First-principles data

* Mn3Os13(122) slab (Amm2): DFT-r2SCAN surface energy σ 3.02 J m-2
* N2OTi6(2-1-12) slab (P-31m): DFT-r2SCAN surface energy σ 2.33 J m-2
* Ga4Ni3Rh(3-1-21) slab (R3), non-spin-polarized: DFT-PBEsol surface energy σ 1.65 J m-2
* Ca3SSe2(010) slab (Cc): r²SCAN+rVV10 surface energy σ 0.62 J m-2
* AgInSe3Zn(011) slab (C2221): DFT-r2SCAN surface energy σ 0.36 J m-2
* CaO6Ta2(001) slab (Pnma): DFT-r2SCAN surface energy σ 1.13 J m-2
* Li2O11Ta4(01-12) slab (R-3c): DFT-r2SCAN surface energy σ 1.08 J m-2
* KBaCu2Te4 (I4mm), (107) surface: r²SCAN+rVV10 surface energy σ 0.46 J m-2